When the (0 0 1) surface of Au3Sn2Ge2 [#12] (18.7 Å film) is calculated with HSE06, the DOS near EF (about ±0.2 eV) is 0.310 states/eV per atom.
When the (010) surface of Nb2Ni2GeSi [Pmc21] (14.2 Å film) is calculated with OFR2, the DOS near EF (about ±0.2 eV) is 0.778 states/eV per atom.
When the (10-10) surface of BaAg2Al [P63/mmc] (11.9 Å film) is calculated with HSE06, the DOS near EF (about ±0.2 eV) is 0.522 states/eV per atom.
We ran WC on Mg3RhGa2 [#71] and found that its DOS near EF (about ±0.2 eV) is 0.453 states/eV per atom.